DFT results

crystal	case	theory	remark	initial-state O 1s binding-energy shift (relative to its element's mean in the defect-free film) [eV]	initial-state O 1s binding-energy shift (relative to the same atom without the defect) [eV]
amorphous InGaZnO4 of low density (5.53 g/cm³)	O atom (bonded to 1 In and 3 Zn; 2.30 Å from the defect) at an O vacancy (charge 0; the missing O was bonded to 1 In, 1 Ga and 2 Zn; nearest metals In at 1.9 Å, Zn at 2.0 Å, Zn at 2.2 Å, Ga at 2.3 Å and Zn at 3.6 Å)	r2SCAN	not checked against measurements; a learned potential made the glass; with the core hole its sign may differ	0.59	0.56